compound  case  functional  remark  smallest pseudocubic lattice constant [angstrom]  intermediate axis length of the pseudocubic unit cell [angstrom]  longest pseudocubic lattice parameter [angstrom]
oxygen-deficient m-HfO2, S.G. P21/c, 1.56% of the oxygen sublattice vacant without charge compensation  pseudomorphic to the polar phase's (001) plane biaxially strained by 0%, adopting its own minimum-energy orientation, Hf32O63 cell  DFT (LDA)  not checked against measurements  4.976  5.181  5.195